Simulation summary

- MoYB<sub>4</sub> (Pbam, no. 55): HSE06 lattice thermal conductivity along the most conductive direction at room temperature from the Boltzmann transport equation with HSE06 54.51 W/mK
- Pt<sub>3</sub>ZnO<sub>6</sub> (Cmmm, no. 65): HSE06 lattice thermal conductivity along the most conductive direction at room temperature from the Boltzmann transport equation with HSE06 30.64 W/mK
- Zn<sub>4</sub>CdS<sub>5</sub> (P3m1, no. 156): HSE06 lattice thermal conductivity along the most conductive direction at room temperature from the Boltzmann transport equation with HSE06 14.20 W/mK
- Ga<sub>5</sub>P<sub>3</sub>Te<sub>3</sub> (Cm, no. 8), temperature: 300, grain: 20: HSE06 lattice thermal conductivity along the most conductive direction at room temperature from the Boltzmann transport equation with HSE06 10.73 W/mK, isotropic average of κ<sub>l</sub> at room temperature in the absence of isotopic disorder (HSE06 Boltzmann transport calculation) 9.94 W/mK, HSE06-BTE ratio of four-phonon to total scattering for heat-conducting modes at room temperature 6.4 %, phonon mean-free-path at a normalised accumulated thermal conductivity of 0.5 at room temperature (Peierls–Boltzmann equation, HSE06) 127.4 nm, κ<sub>L</sub> along a at room temperature (HSE06, BTE) 10.68 W/mK, HSE06 phonon thermal conductivity in the b direction at room temperature from Boltzmann transport theory 9.34 W/mK
- SnHgRb<sub>2</sub>Te<sub>4</sub> (I-42m, no. 121): HSE06 lattice thermal conductivity along the most conductive direction at room temperature from the Boltzmann transport equation with HSE06 0.89 W/mK, HSE06 gain in phonon thermal conductivity at room temperature on removing isotope scattering 1.0 %
- ZnSr<sub>2</sub>AsN (P2<sub>1</sub>/m, no. 11), temperature: 300: HSE06 lattice thermal conductivity along the most conductive direction at room temperature from the Boltzmann transport equation with HSE06 4.67 W/mK, isotropic average of κ<sub>l</sub> at room temperature in the absence of isotopic disorder (HSE06 Boltzmann transport calculation) 3.45 W/mK, HSE06-BTE ratio of four-phonon to total scattering for heat-conducting modes at room temperature 8.2 %, phonon mean-free-path at a normalised accumulated thermal conductivity of 0.5 at room temperature (Peierls–Boltzmann equation, HSE06) 23.7 nm, κ<sub>L</sub> along a at room temperature (HSE06, BTE) 3.05 W/mK, HSE06 phonon thermal conductivity in the b direction at room temperature from Boltzmann transport theory 4.67 W/mK
- Cu<sub>3</sub>TmS<sub>3</sub> (R-3, no. 148): HSE06 lattice thermal conductivity along the most conductive direction at room temperature from the Boltzmann transport equation with HSE06 1.36 W/mK
- Zn<sub>2</sub>BaO<sub>3</sub> (Immm, no. 71), temperature: 300: HSE06 lattice thermal conductivity along the most conductive direction at room temperature from the Boltzmann transport equation with HSE06 4.08 W/mK, isotropic average of κ<sub>l</sub> at room temperature in the absence of isotopic disorder (HSE06 Boltzmann transport calculation) 3.87 W/mK, HSE06-BTE ratio of four-phonon to total scattering for heat-conducting modes at room temperature 9.1 %, phonon mean-free-path at a normalised accumulated thermal conductivity of 0.5 at room temperature (Peierls–Boltzmann equation, HSE06) 18.6 nm, κ<sub>L</sub> along a at room temperature (HSE06, BTE) 4.08 W/mK, HSE06 phonon thermal conductivity in the b direction at room temperature from Boltzmann transport theory 3.70 W/mK
- CuMg2InSe4 (I-42m), temperature: 300: HSE06 lattice thermal conductivity along the most conductive direction at room temperature from the Boltzmann transport equation with HSE06 6.58 W/mK, isotropic average of κ<sub>l</sub> at room temperature in the absence of isotopic disorder (HSE06 Boltzmann transport calculation) 6.40 W/mK, HSE06-BTE ratio of four-phonon to total scattering for heat-conducting modes at room temperature 21.0 %, phonon mean-free-path at a normalised accumulated thermal conductivity of 0.5 at room temperature (Peierls–Boltzmann equation, HSE06) 90.1 nm, κ<sub>L</sub> along a at room temperature (HSE06, BTE) 6.58 W/mK, HSE06 phonon thermal conductivity in the b direction at room temperature from Boltzmann transport theory 6.58 W/mK
- cubic BAs (F-43m): HSE06 lattice thermal conductivity along the most conductive direction at room temperature from the Boltzmann transport equation with HSE06 1572.22 W/mK
- MgAl2GeN4 (I-42m): HSE06 lattice thermal conductivity along the most conductive direction at room temperature from the Boltzmann transport equation with HSE06 94.05 W/mK
- CaMg2N2 (P-3m1): HSE06 lattice thermal conductivity along the most conductive direction at room temperature from the Boltzmann transport equation with HSE06 16.61 W/mK